First-principles data

We ran ωB97X-D3(BJ) on gaseous Ru(CO)4(py) (name: tetracarbonyl(pyridine)ruthenium) and found that its shortest Ru-C distance (center to ligand) is 1.879 Å, its longest Ru-C distance (center to ligand) is 1.942 Å, its Ru-N distance is 2.187 Å, its smallest C-Ru-C angle is 90 degrees, its largest C-Ru-C angle is 122 degrees and its smallest C-Ru-N angle is 86 degrees.